We ran PBEsol on the (110) surface plane of tetragonal ZnBa$_2$ [I4/mmm] (film 11.5 angstroms in thickness) and found that its surface energy σ is 0.43 J/m^2.